Computed values

Calculations on the (010) surface of MgSbO2Cl (P21/m) (atoms: as cut) with band alignment in G0W0 (on r2SCAN's bands) yield a G₀W₀ ionisation potential (IP) of 6.66 eV and a G0W0 electron affinity of 1.49 eV.